First-principles data

Calculations on rhombohedral Cd₂SeI₂ (space group R3̄m, #166) with r2SCAN+rVV10 with independent particles and r2SCAN+rVV10's gap, at long wavelengths yield an independent-particle birefringence Δn in the long-wavelength limit of 0.048 and an independent-particle refractive index in the long-wavelength limit of 2.63.
With DFT-r2SCAN, we obtain for Ta2VSi (space group I-42m) a computed energy gap of 0.00 eV.
Calculations on tetragonal Cs₃In₄Bi₄ (space group I4/mmm, #139) with DFT-PBE yield a spin polarization of the current (negative for minority spin) of 0.0 % and a range of the plasma energy ħω_p over all directions (highest minus lowest) of 3.37 eV.
With r2SCAN+rVV10, we obtain for orthorhombic Cs₂HfSe₂S (space group C222₁, #20) a net magnetization of 0.00 μB per atom.
Calculations on R-niobium(V) oxide with derived from perturbation theory for the dielectric response (r2SCAN) yield a largest principal value of Z*(Nb) of 7.40 e and a highest principal index of refraction of 2.23.
With DFT-r2SCAN, we obtain for cubic LiBiSb (space group F4̄3m, #216) (wavelength: 250, thickness: 10) a smallest principal plasma frequency ħω_p of 10.38 eV, a lowest plasmon energy of 4.77 eV, a transparency bandwidth above the lowest plasmon energy of 0.35 eV, an optical reflectance for 250 nm light of 3 %, a −ε1/ε2 at 250 nm of 0.00 and a lightness L* of 98.
With r2SCAN+rVV10, we obtain for cubic NH₄NaI₂ (space group F4̄3m, #216) a volume of 18.2 Å^3/atom.
Calculations on monoclinic silver(I) dichromate (space group C2/m, #12) with r2SCAN+rVV10 yield a net magnetization of 0.00 μB per atom.
With DFT-r2SCAN, we obtain for orthorhombic dititanium oxide (space group Pnnm, #58) a volume of 12.1 Å^3/atom.
With DFT-PBEsol, we obtain for rhombohedral Pd₃Si (space group R3̄c, #167) a D_calc of 10.27 g cm⁻³ and a total DOS at the Fermi energy of 0.11 per eV per atom. Experiment gives Pd3Si (cementite (D011), Pnma) a density of 10.12 g/cm³ (calculated from X-ray cell).
Calculations on trigonal SrMg₂As₂ (space group P3̄m1, #164) with DFT-HSE06 yield a computed direct band gap of 2.39 eV.
Calculations on Bi(C2O4)F (space group C2/m) with r2SCAN, of the electrons alone, at long wavelengths yield a refraction index of 1.780 and a birefringence Δn of 0.490.
Calculations on hexagonal Sr₄NiPdCu₂ (space group P6̄m2, #187) with DFT-r2SCAN yield an Allen-Dynes logarithmic average frequency ωln calculated with the r2SCAN functional of 10.3 meV and a product λ⟨ω²⟩ of EPC constant and mean square phonon frequency of 29 meV².
Calculations on trigonal Ga₂As₂Te₅ (space group P3̄m1, #164) with DFT-HSE06 yield a computed energy gap of 0.68 eV.
With r2SCAN+rVV10, we obtain for IOCl (space group P21) a ΔHf of -0.19 eV/atom.
Calculations on Cs2CaSiO4 (space group Pmn21) with DFT-r2SCAN yield a ΔHf of -2.68 eV/atom.
With GW (G0W0@PBE), we obtain for ZnTe (space group F-43m) (start: PBE) a computed energy gap of 2.35 eV. Measurements on it find a band gap of 2.2 eV (cubic, 298 K).
With DFT-PBEsol, we obtain for cubic Ac₄Ir₃ (space group I4̄3d, #220) a full-QHA αV/3 at 300 K (PBEsol) of 13.7 ppm/K and a PBEsol share of the thermal expansion from γ > 0 modes offset by γ < 0 modes at 300 K of 0.0 %.
Calculations on trigonal Li₃LaBi₂ (space group P3̄m1, #164) with DFT-r2SCAN yield a ΔHf of -0.89 eV/atom.
With DFT-r2SCAN, we obtain for orthorhombic Rb₂BiH (space group Cmcm, #63) a ΔHf of -0.35 eV/atom.
Calculations on Ag4Br5Cl (space group Cm) with r2SCAN+rVV10 yield a volume of 25.3 Å^3/atom.
With an optimally tuned hybrid (PBE-based, with a spin-orbit correction), we obtain for monoclinic Cs₂TlSb₃O₆ (space group C2, #5) a computed energy difference ΔEg between the smallest direct and fundamental band gaps using the optimally tuned (OT) hybrid of 0.24 eV.
With linear response in PBEsol, we obtain for NiAs-type CoSb (space group P63/mmc) an EPC constant λ of 0.26.
Calculations on trigonal Li₅Pt₄ (space group P3̄m1, #164) with DFT-PBEsol yield a volume of 13.8 Å^3/atom.